DFT results

We ran GFN1-xTB (tight binding) on Sn₂SiGe in P4̄m2 and found that its energy of mixing from SiGe3 and Sn3Si in the P-4m2 structure is -105.7 meV/atom.